[r2SCAN+rVV10] wurtzite Al₀.₆₇Sc₀.₃₃N(0001) capacitor with Ru(0001) electrodes under short-circuit boundary conditions, 8 cation planes thick, ordered alloy with zigzag chains of the rarer cation, hcp Ru strained to fit the film, abrupt single-domain model, polarized from bottom to top, with one N moved from the film's outermost layer into the electrode at the bottom interface, one per 83 Å², neutral cell, planes counted from the interface that the polarization points away from (remark: not checked against measurements): out-of-plane polar cation–anion displacement in cation layer 1 = 0.46 Å, out-of-plane polar cation–anion displacement in cation layer 2 = 0.50 Å, out-of-plane polar cation–anion displacement in cation layer 3 = 0.51 Å, out-of-plane polar cation–anion displacement in cation layer 4 = 0.52 Å, out-of-plane polar cation–anion displacement in cation layer 5 = 0.52 Å, out-of-plane polar cation–anion displacement in cation layer 6 = 0.51 Å
[r2SCAN+rVV10] MFM capacitor at V = 0 (film: Pca21 Hf₀.₅Zr₀.₅O₂ (001), both electrodes: W (110)), 8 cation planes thick, ordered alloy, bcc W strained to fit the film, abrupt single-domain model, polarization counted from cubic fluorite, with V in place of all the outermost cations and 1/2 O added for each outermost cation at its top interface, polarized away from the top interface, planes counted from the interface that the polarization points away from (remark: not checked against measurements): out-of-plane polar cation–anion displacement in cation layer 1 = 0.12 Å, out-of-plane polar cation–anion displacement in cation layer 2 = 0.26 Å, out-of-plane polar cation–anion displacement in cation layer 3 = 0.28 Å, out-of-plane polar cation–anion displacement in cation layer 4 = 0.29 Å, out-of-plane polar cation–anion displacement in cation layer 5 = 0.29 Å, out-of-plane polar cation–anion displacement in cation layer 6 = 0.30 Å